Calculated properties

When an O atom (neighbours Zn at 1.89 Å (which has 3 O), Zn at 1.95 Å (4 O), Zn at 1.96 Å (4 O), Zn at 2.06 Å (4 O); 2.47 Å from the defect) at interstitial H (charge 0; as H on metal; nearest metals Zn at 1.8 Å, Zn at 1.9 Å, Zn at 2.2 Å, Zn at 2.6 Å and Zn at 2.8 Å) in amorphous Ga-Zn mixed oxide with a molar Ga-to-Zn ratio of 1:1 is calculated with LAK on r2SCAN geometries (remark: a learned potential made the glass; the structure isn't a minimum in HSE06; this form is never the stable one in HSE06), the one-third of the trace of the ¹⁷O hyperfine tensor is -28.3 MHz, the ¹⁷O hyperfine tensor eigenvalue closest to zero is -6.3 MHz, the ¹⁷O HFC tensor principal value of intermediate magnitude is -6.6 MHz and the principal ¹⁷O hyperfine coupling constant of largest magnitude is -72.1 MHz.
When gaseous ZrCl2I (name: dichloroiodozirconium) is calculated with PBE0-D3(BJ)//ωB97X-D3(BJ) (remark: not checked against measurements; probably a little low, as the bonds to iodine come out too short), the vertical electron affinity EA_v is 1.27 eV.
When H2 adsorbed on β-Si3N4(0001) with 6.0 OH and 6.0 NH per nm², carrying the product of O-H* + Ru(tmm)(CO)3 → O-Ru(CO)3(tmm·H)* (1.50 nm² cell) is calculated with HSE06-D3(BJ)//r2SCAN+rVV10 (remark: not checked against measurements; the slab has a lower form), the molecular adsorption energy (negative if bound) is -0.09 eV.
When Fe migration by the interstitial mechanism in α-quartz SiO2 (space group P3221) (path: the lowest for long-range travel along one line, charge +1) is calculated with DFT-PBEsol (remark: not checked against measurements), the activation barrier for hopping is 0.14 eV and the activation volume for migration (positive when the barrier increases with pressure) is -4.5 Å^3.
We ran r2SCAN-D4//ωB97X-D3(BJ) on the gas-phase dissociation Ag(PMe3) → Ag + PMe3 (remark: not checked against measurements) and found that its dissociation energy at 0 K is 0.66 eV.
We ran PBE0-D3(BJ)//ωB97X-D3(BJ) on the dissociation of gaseous CoCl(CO) into CoCl and CO (remark: not checked against measurements) and found that its dissociation energy at 0 K is 1.95 eV.
When the reaction RuCp2 → C10H9Ru* + H* (by C-H scission; RuCp2 = bis(cyclopentadienyl)ruthenium) at a full inhibitor layer of butylphosphonic acid (bound by BuPO3H2 → PC4H10O3* + ½ H2; 5.7 per nm²) on bare Ru(0001) surface (1.57 nm² supercell) is calculated with rev-vdW-DF2//r2SCAN+rVV10 (remark: not checked against measurements; a structure isn't fully relaxed; an inhibitor lifts off the surface, over an unknown barrier; from a constrained structure, not a true saddle; includes a rearrangement of the surface; the inhibitors move aside, over an unknown barrier; the reference layer relaxed to a lower form), the energy of the transition state with respect to the separated reactants is 4.54 eV, the surface reaction barrier starting from the adsorbed state is 5.03 eV and the ΔETS, inhibited minus uninhibited surface, each at its best site is 6.25 eV.
When trichloro(propyl)silane adsorbed on bare W(110) (1.13 nm² cell, gas at 10 Pa) is calculated with transition-state theory on optB88-vdW//r2SCAN+rVV10 (remark: not checked against measurements), the log10 of the equilibrium fractional coverage by the intact molecule at 250 °C, ignoring reactions is -5.5.
We ran HISS on F on O's site in amorphous In-Ga-Zn oxide (In:Ga:Zn = 1:3:6) (at an O site originally bonded to Ga at 1.87 Å, Zn at 1.97 Å, Zn at 2.05 Å, Zn at 2.05 Å) (remark: a learned potential made the glass; not checked against measurements; one site in one model; the ion has left its site, so it's more like an interstitial near a neutral vacancy; includes a lasting rearrangement of the glass) and found that its (+/-) thermodynamic transition level below the conduction band edge is -0.42 eV.
When the complex formed by substitutional nitrogen on the oxygen site and a zinc-on-gallium antisite defect in InGaZnO₄ (space group P2/m, monoclinic) (Ga and Zn ordered in rows, charge +1, spin 1/2, on the O site with 2 Ga and 2 Zn at a mean 1.99 Å, about Cs symmetry, nucleus: In with 5 O at 2.10 to 2.17 Å, 4.1 Å from the atom with the most spin, mean of 2 alike) is calculated with PBEsol on HSE06 geometries (remark: this charge is never the stable one; the isotropic part lacks core polarization), the ¹¹⁵In isotropic hyperfine constant is -4.48 MHz and the ¹¹⁵In dipolar hyperfine coupling T (A∥ = A_iso + 2T) is 0.85 MHz.
We ran DFT-r2SCAN on an O atom (bonded to 1 Ga and 2 Zn at 1.82 to 1.94 Å) in amorphous Ga-Zn mixed oxide with a molar Ga-to-Zn ratio of 2:1 (undefected host, quenched structure no. 1) (remark: such values missed their lab check; a learned potential made the glass) and found that its ¹⁷O QCC (C_Q) is 4.46 MHz and its electric-field-gradient (EFG) asymmetry η is 0.51.
We ran transition-state theory on r2SCAN+rVV10 on dichlorobis(cyclopentadienyl)hafnium adsorbed on Si(100)-(2×1), with one H on each dimer atom (1.18 nm² cell) (remark: not checked against measurements) and found that its log10 of the molecular desorption rate constant in s⁻¹ at 150 °C is 12.2.
We ran scalar-relativistic MP2 on an isolated system of one neutral argon atom and one neutral tellurium atom (lowest state identified, atoms colliding head-on, vs. initial relative kinetic energy) (remark: not checked against measurements) and found that its minimum approach distance at an energy of 1000 eV is 0.599 angstrom and its minimum approach distance at an energy of 3000 eV is 0.4034 angstrom.
When a freestanding (001)-oriented tetragonal Hf₀.₅Zr₀.₅O₂ (P42/nmc) thin film with a thickness of 2 cation layers (indexing cell: 3.6 × 3.6 × 5.2 Å, cation order: alternating Hf/Zr planes, H₂O coverage: 2 per 26 Å² cell on each face) is calculated with PBEsol on r2SCAN+rVV10 geometries (remark: the same calculation in r2SCAN+rVV10 missed its lab check; the film left that phase as it relaxed, and what it became depends on the search; the bare film was held to its symmetry), the energy of adsorption on the initially bare film, per H₂O (negative when energetically favoured) is -1.244 eV.
We ran RPBE on CuS₂ (space group Pnnm, orthorhombic) and found that its lattice parameter along the a axis is 4.7597 angstrom, its length of lattice vector b is 5.9589 angstrom and its c is 3.691 angstrom.
When the formation of the AlF₂⁺/H⁻ ion pair in electron collisions with free AlHF₂ molecules is calculated with r2SCAN-D4//ωB97X-D3(BJ) (remark: not checked against measurements), the thermochemical threshold Eth(0 K) is 11.58 eV.
We ran DFT (LDA) on AlN with 16.7% cation-site Sc doping in the layered-hexagonal (h-BN-type) phase, layers held planar (epitaxially strained to the (0001) plane of the wurtzite phase at -1% biaxial strain, single Al₄₀Sc₈N₄₈ SQS) (remark: the same calculation in HSE06 missed its lab check) and found that its calculated bandgap (counting any defect levels) is 1.89 eV.
We ran r2SCAN+rVV10 on a T-phase (P4mm) PbTiO₃ (001) layer between two grounded Pt (001) contacts (17 cation planes thick, ending in TiO2, fcc Pt strained to fit the film, abrupt single-domain model, with Nb in place of all the outermost cations at its top interface, polarized away from the top interface, at the interface that the polarization points toward) (remark: not checked against measurements) and found that its interface distance d from the film's terminal cations to the electrode's first atomic layer is 2.08 angstrom, its corrugation of the electrode plane nearest the film is 0.00 angstrom, its Bader charge per unit area of the electrode half nearer the interface is -2.19 e/nm², its average Bader charge of the film's outermost O atoms is -1.19 e and its maximum O–cation rumpling at the film's termination (positive for O outward) is -0.44 angstrom.
We ran RPBE//rev-vdW-DF2 on the reaction 3 Mo(C6H6)2(g) + 6 SiH2Cl2(g) → Mo3Si(s) + 6 C6H6(g) + SiCl4(g) + 4 SiCl2(g) + 6 H2(g) (remark: this method missed its lab check, putting depositions too far uphill) and found that its ΔEel for the reaction is -1.34 eV, its free energy change of the reaction at 200 °C, 1 bar of each gas is -6.97 eV, its free energy change of the reaction at 300 °C, 1 bar of each gas is -8.06 eV and its free energy change of the reaction at 400 °C, 1 bar of each gas is -9.15 eV.
When the etch reaction ScF3(s) + 3 CH3OH(g) → Sc(OCH3)3(g) + 3 HF(g) of ScF₃(s) (space group Pm-3m) is calculated with rev-vdW-DF2//r2SCAN+rVV10 (remark: only r2SCAN+rVV10 has a lab check's verdict), the ΔE_rxn per atom removed (overall reaction) is 4.81 eV.
When the reaction CH2C(C)CH* → CH2CC* + CH* on Al-terminated RuAl(100) precovered with 1.9 tmm per nm² (1.07 nm² cell, tmm: trimethylenemethane) is calculated with RPBE//rev-vdW-DF2 (remark: the barrier may be far too high, as the path may not begin at the reactant's lowest pose), the transition-state energy relative to the adsorbed reactant is 1.55 eV, the reverse activation energy relative to the separately adsorbed products is 1.32 eV and the coverage-induced shift of the transition-state energy from its clean-surface value, both relative to the gas phase is 0.46 eV.
When gaseous S(OtBu)2 is calculated with PBE0-D3(BJ), the coordination bond length S-O, central atom to ligand is 1.627 angstrom, the q(S) of the central atom, IAO is 0.61 e and the q(S) of the central atom from Bader analysis is 1.14 e.
When Te-doped Ge (Fd-3m, 3.12 at.% substitutional Te, 1.4×10²¹ cm⁻³) (neutral dopants in a periodic supercell, undoped r2SCAN lattice parameters, without SOC, CBM taken at L) is calculated with LAK on r2SCAN geometries (remark: not checked against measurements; the sampled k-points may miss some valleys), the EF − EC (undoped host with the same number of electrons in jellium) is 0.623 eV.
When an O atom (bonded to 3 Ga; 3.19 Å from the defect) at interstitial H (charge +1; as a hydroxyl; nearest metals Ga at 2.4 Å, Ga at 2.5 Å, Ga at 3.0 Å, Ga at 3.3 Å and Ga at 3.4 Å) in amorphous form of Ga₂O₃ is calculated with DFT-r2SCAN (remark: such values missed their lab check; a learned potential made the glass), the ¹⁷O QCC (C_Q) is 5.48 MHz and the electric-field-gradient (EFG) asymmetry η is 0.26.